Simulation summary

crystal, space group, system, method, result
NaLiNb2O6, R3, "+1.5% biaxial strain in the (11-20) plane, other dimensions held", DFT (PBEsol), mean nearest-neighbour distance 1.956 Å; distance from niobium to the closest atom in its first coordination shell 1.878 Å; longest Nb bond length in the first coordination shell 2.160 Å
HfSTe, -, "ultrathin sheet, +2.25% biaxial strain in its plane", DFT (PBE), mean nearest-neighbour distance 2.705 Å; z_max − z_min of the atomic positions 3.335 Å; distance from hafnium to the closest atom in its first coordination shell 2.581 Å; longest Hf bond length in the first coordination shell 2.581 Å